Simulation summary

Ni2AuIn2(100) surface [P4/mbm, no. 127], 10.3 Å thick film by r2SCAN meta-GGA -> ⟨d_NN⟩ 2.563 angstrom, slab thickness between the outermost nuclei 8.971 angstrom, minimum atomic pair distance r_min 2.411 angstrom
TiCo2Si(110) surface [Fm-3m, no. 225], 6.0 Å thick film by r2SCAN meta-GGA -> ⟨d_NN⟩ 2.399 angstrom, slab thickness between the outermost nuclei 4.181 angstrom, minimum atomic pair distance r_min 2.332 angstrom
Mg3YSc3(0001) surface [P6_3/m, no. 176], 7.8 Å thick film by r2SCAN meta-GGA -> ⟨d_NN⟩ 3.190 angstrom, slab thickness between the outermost nuclei 5.795 angstrom, minimum atomic pair distance r_min 3.133 angstrom
Mg2BiN(11-20) surface [R-3m, no. 166], 8.2 Å thick film by r2SCAN meta-GGA -> ⟨d_NN⟩ 2.333 angstrom, slab thickness between the outermost nuclei 6.884 angstrom, minimum atomic pair distance r_min 1.992 angstrom
WCuAl [P3112], (0001) surface, 4.2 Å film by r2SCAN meta-GGA -> ⟨d_NN⟩ 2.527 angstrom, slab thickness between the outermost nuclei 2.325 angstrom, minimum atomic pair distance r_min 2.333 angstrom
Sc3RhGaAl2Sn2, (010) slab, t_film ≈ 12 Å, surface ∥ parent {10-10}_hex, Hf replacing the outermost Sc by DFT (PBEsol) -> ⟨d_NN⟩ 2.660 angstrom, thickness between the outermost atoms 10.44 angstrom, nearest-neighbour distance from a substitution site to the rest of the slab 2.555 angstrom
Y2Sc5N7(001) surface [C2/m, no. 12], 14.3 Å thick film by HSE06 hybrid DFT -> ⟨d_NN⟩ 2.155 angstrom, slab thickness between the outermost nuclei 13.30 angstrom, minimum atomic pair distance r_min 1.985 angstrom
Mg2Ag3In(11-20) surface [P-3m1, no. 164], 4.7 Å thick film by r2SCAN meta-GGA -> ⟨d_NN⟩ 2.833 angstrom, slab thickness between the outermost nuclei 2.641 angstrom, minimum atomic pair distance r_min 2.819 angstrom
ordered GeS0.375Se0.375Te0.25 [Cm, no. 8], free-standing 2D crystal, 1L by r2SCAN+rVV10 -> ⟨d_NN⟩ 2.510 angstrom, thickness between the outermost atoms 8.206 angstrom, lattice constant a 7.591 angstrom, lattice parameter b 9.276 angstrom
hexagonal niobium disilicide(0001) surface, 6.6 Å thick film by r2SCAN meta-GGA -> ⟨d_NN⟩ 2.588 angstrom, slab thickness between the outermost nuclei 4.465 angstrom, minimum atomic pair distance r_min 2.563 angstrom
Mg6Ir2Rh, (0001) slab, about 8 Å thick, orientation given in the ordered crystal's axes, with mercury in place of the outermost magnesium by DFT (PBEsol) -> ⟨d_NN⟩ 2.658 angstrom, thickness between the outermost atoms 6.874 angstrom, nearest-neighbour distance from a substitution site to the rest of the slab 2.716 angstrom
Mo6Ag [Fmmm], (010) surface, 10.9 Å film by r2SCAN meta-GGA -> ⟨d_NN⟩ 2.640 angstrom, slab thickness between the outermost nuclei 9.137 angstrom, minimum atomic pair distance r_min 2.526 angstrom
YFeGe [I4/mmm], (100) surface, 6.0 Å film by DFT (PBEsol) -> ⟨d_NN⟩ 2.532 angstrom, slab thickness between the outermost nuclei 4.233 angstrom, minimum atomic pair distance r_min 2.316 angstrom
Ta2NbRu(110) surface [Fm-3m, no. 225], 6.8 Å thick film by r2SCAN meta-GGA -> ⟨d_NN⟩ 2.709 angstrom, slab thickness between the outermost nuclei 4.742 angstrom, minimum atomic pair distance r_min 2.650 angstrom
HgGeSb2(110) surface [I-42d, no. 122], 9.0 Å thick film by r2SCAN meta-GGA -> ⟨d_NN⟩ 2.663 angstrom, slab thickness between the outermost nuclei 7.748 angstrom, minimum atomic pair distance r_min 2.566 angstrom
NbVMn2, (110) film, about 10 Å thick, with Re for the outermost Mn by DFT (PBEsol) -> ⟨d_NN⟩ 2.525 angstrom, thickness between the outermost atoms 8.847 angstrom, nearest-neighbour distance from a substitution site to the rest of the slab 2.518 angstrom